First-principles data

HgHI in P1
functional: optB88-vdW
remark: without LO-TO splitting
highest zone-center phonon frequency: 4151 cm⁻¹

Ti3Cu in #223
functional: EAM (force field)
remark: without LO-TO splitting
highest zone-center phonon frequency: 439 cm⁻¹

gamma′-trinickel aluminide in #221
functional: DFT (PBEsol)
remark: without LO-TO splitting
highest zone-center phonon frequency: 343 cm⁻¹

MgCd2SeSTe in #8, (001) plane strained biaxially by +3%, remaining dimensions unchanged
functional: HSE06 hybrid DFT
remark: without LO-TO splitting
highest zone-center phonon frequency: 293 cm⁻¹